DFT results

| Crystal | Space group | Case | Functional | Remark | Energy of substitution [eV] |
|---|---|---|---|---|---|
| CsC2N2I3 | Pmmn, no. 59 | O_{N} defect, site fraction 1/8 | HSE06 | doubtful: it includes the strain energy of another functional's geometry | -1.57 |
| β-MoSi2 | P6222 | Rh substituting for Si, 1 in 18 | revTPSS | doubtful: it includes the strain energy of another functional's geometry | 1.29 |
| In3Ga3N5As | Cm, no. 8 | S_{N} defect (site 4 of 5), site fraction 1/15 | r²SCAN+D4 | - | -1.20 |
| Ti2Sn | P63/mmc, no. 194 | Lu_{Sn} defect, site fraction 1/12 | r2SCAN | - | 2.32 |
| B2 TiRu | - | Rh_{Ti} defect, site fraction 1/16 | r²SCAN+SOC | - | 2.71 |
| Hf6CoSe2 | P31m, no. 157 | Te_{Se} defect, site fraction 1/6 | r2SCAN | - | 0.86 |
| Au3Cu | Pm-3m, no. 221 | Ge_{Au} defect, site fraction 1/24 | PET-OMat-S (machine-learned potential) | - | 0.33 |
| GeSi2 | Pmna, no. 53 | B_{Si} defect (next to 4 Si), site fraction 1/16 | PBEsol | - | 0.68 |